{"formula": "D022 NbAl3", "case": "+1% isotropic strain within the (110) plane", "xc": "LDA", "volume [Å³/atom]": 16}
{"formula": "Cd2 S2 Se1 Te1 Zn2", "sg": "C2, no. 5", "xc": "PBEsol", "median energy of the optical transitions [eV]": 4.909}
{"formula": "strontium vanadium antimonide SrVSb2", "sg": "R-3m, no. 166", "xc": "MACE-MPA-0 (machine-learned potential)", "remark": "doubtful: it relaxed to a cell whose proportions differ from the given one's by over 8%", "shear modulus (Hill average) [GPa]": 17.88, "Young's modulus (Hill average) [GPa]": 48.00, "elastic constant C11 [GPa]": 79.25, "elastic constant C12 [GPa]": 34.84, "elastic constant C13 [GPa]": 40.13, "elastic constant C33 [GPa]": 67.96}
{"formula": "Li1 Na2 S4 Sb1", "sg": "I-4, no. 82", "case": "same cell size and shape as Na2LiSbSe4", "xc": "HSE06", "computed smallest direct gap [eV]": 3.253, "hole mass (harmonic mean over directions) [m_e]": 1.389}
{"formula": "tetragonal CaTiO3", "sg": "I4/mcm, no. 140", "xc": "LDA", "remark": "doubtful", "hole mass (harmonic mean over directions) [m_e]": 1.940}
{"formula": "yttrium gallium aluminum silicide Y2GaAl4Si", "sg": "Amm2, no. 38", "case": "-1.5% isotropic strain within the (001) plane", "xc": "HSE06", "density of states within about 0.2 eV of the Fermi level [states/eV per atom]": 0.168, "mean in-plane stress, positive in tension [GPa]": -1.012}
{"formula": "strontium tin oxide Sr2SnO4", "sg": "P4_2/ncm, no. 138", "case": "[001] axis strained uniaxially by -0.5%", "xc": "PET-OMAD-S+D3(BJ) (machine-learned potential)", "volume [Å³/atom]": 14}
{"formula": "chromium aluminum fluoride CrAlF6", "sg": "P4/mmm, no. 123", "case": "up-up-down spin configuration", "xc": "r2SCAN", "magnetic moment [μB/atom]": 0.1}
{"formula": "Al2 Co2 Ir1 Mn2 Pt1", "sg": "P-4m2, no. 115", "xc": "HSE06", "density of states within about 0.2 eV of the Fermi level [states/eV per atom]": 0.387, "spin polarisation near the Fermi level [%]": -24.91, "largest spin moment on one atom [μB]": 3.949}
{"formula": "Nb5Re2", "sg": "R-3m", "xc": "PET-OMat-S (machine-learned potential)", "formation energy [eV/atom]": -0.2}
{"formula": "C7H6N2", "sg": "P2_1, no. 4", "xc": "SCAN+rVV10", "remark": "doubtful", "hole mass (harmonic mean over directions) [m_e]": 6.847}
{"formula": "chromium hafnium fluoride CrHfF6", "sg": "I4/mmm, no. 139", "case": "FM ordering", "xc": "SCAN+rVV10", "magnetic moment [μB/atom]": 0.5}